DFT-r2SCAN gives Zn substituting for Be in wurtzite BeO (P63mc) (1 in 36) a substitution energy E_sub of 3.83 eV.
rev-vdW-DF2 predicts that C substituting for As in GeAs2Te4 (R-3m) (1 in 8) (remark: doubtful: two programs disagree under rev-vdW-DF2) has a substitution energy E_sub of 3.55 eV.
BEEF-vdW predicts that Ag₆Cu (Immm) (remark: doubtful: it includes the strain energy of another functional's geometry) has an E_form of 0.07 eV atom⁻¹.
HSE12s gives the (11-20) surface of YAgAl (P-6m2) (9.1 Å film) (remark: doubtful: it includes the strain energy of another functional's geometry) a γ_surf of 1.37 J m-2.
DFT-r2SCAN gives a (110) film of InMnI3 (about 8 Å thick (on the ordered crystal's own axes)) (remark: not the ground state) an electron affinity χ of 4.01 eV.
DFT-PBEsol predicts that B substituting for C (site 2 of 2) in Si7C (Cm) (1 in 4) (remark: doubtful: it relaxed to a cell whose proportions differ from the given one's by over 8%) has a mean density of states in a window of roughly ±0.4 eV centred on E_F of 0.108 states/eV per atom.
r2SCAN+SOC gives a neutral lanthanum-on-magnesium antisite defect in MgLa₂Y (P4mm) (32-site supercell) a mean density of states in a window of roughly ±0.4 eV centred on E_F of 1.273 states/eV per atom.
DFT-r2SCAN gives Se substituting for O in AgSO4 (I-4) (1 in 16) a substitution energy E_sub of 1.57 eV.
HSEsol predicts that a (110) film of PtPdCu₂ (ca. 8 Å thick, outermost copper exchanged for gold) has a calculated E_gap of 0.00 eV.
r2SCAN+D3(BJ) gives a neutral missing hydrogen atom in PH₄Br (P4/nmm) (48-site supercell) a total spin magnetic moment of the cell of 1 μ_B and a maximum atom-resolved spin moment of 0.216 μ_B.
DFT-r2SCAN gives a neutral aluminum-on-indium antisite defect in InAl₃PAs₃ (P3m1) (32-site supercell) an average outward displacement of the defect's nearest neighbors of -0.131 angstrom and a largest atomic shift in the host crystal of 0.149 angstrom.
r2SCAN+rVV10 predicts that a germanium-for-molybdenum substitution in α-MoO₃ (12.5% Ge-doped) has a total spin magnetic moment of the cell of 2 μ_B and a maximum atom-resolved spin moment of 0.844 μ_B.